Computed values

According to G0W0 from r²SCAN, Nb3S4 [P63/m] has a reduction in band dispersion at EF by G₀W₀ corrections to r²SCAN of -2 %, a G0W0 occupied bandwidth (r2SCAN starting point) of 7.66 eV and a quasiparticle residue ZF at the Fermi surface in G₀W₀ starting from r2SCAN of 0.67.
According to G0W0 from r²SCAN, BiGe3O8 [Immm] has a reduction in band dispersion at EF by G₀W₀ corrections to r²SCAN of -12 %, a G0W0 occupied bandwidth (r2SCAN starting point) of 12.76 eV and a quasiparticle residue ZF at the Fermi surface in G₀W₀ starting from r2SCAN of 0.56.
At the G0W0 from r²SCAN level, BiGeO4 [I41/a] shows a reduction in band dispersion at EF by G₀W₀ corrections to r²SCAN of -9 %, a G0W0 occupied bandwidth (r2SCAN starting point) of 8.82 eV and a quasiparticle residue ZF at the Fermi surface in G₀W₀ starting from r2SCAN of 0.56.
According to G0W0 from r²SCAN, RbHgZnF6 [P42/mmc] has a reduction in band dispersion at EF by G₀W₀ corrections to r²SCAN of -4 %, a G0W0 occupied bandwidth (r2SCAN starting point) of 6.45 eV and a quasiparticle residue ZF at the Fermi surface in G₀W₀ starting from r2SCAN of 0.50.
At the G0W0 from r²SCAN level, NaGeS2 [R-3m] shows a reduction in band dispersion at EF by G₀W₀ corrections to r²SCAN of 4 %, a G0W0 occupied bandwidth (r2SCAN starting point) of 1.33 eV and a quasiparticle residue ZF at the Fermi surface in G₀W₀ starting from r2SCAN of 0.63.
At the G0W0 from r²SCAN level, KBaNb2O5F [P4/mmm] shows a reduction in band dispersion at EF by G₀W₀ corrections to r²SCAN of 7 %, a G0W0 occupied bandwidth (r2SCAN starting point) of 0.96 eV and a quasiparticle residue ZF at the Fermi surface in G₀W₀ starting from r2SCAN of 0.61.
At the G0W0 from r²SCAN level, TaOF2 [P4/mmm] shows a reduction in band dispersion at EF by G₀W₀ corrections to r²SCAN of 12 %, a G0W0 occupied bandwidth (r2SCAN starting point) of 0.95 eV and a quasiparticle residue ZF at the Fermi surface in G₀W₀ starting from r2SCAN of 0.53.
According to G0W0 from r²SCAN, Zr4O5F [P-42m] has a reduction in band dispersion at EF by G₀W₀ corrections to r²SCAN of -6 %, a G0W0 occupied bandwidth (r2SCAN starting point) of 3.92 eV and a quasiparticle residue ZF at the Fermi surface in G₀W₀ starting from r2SCAN of 0.65.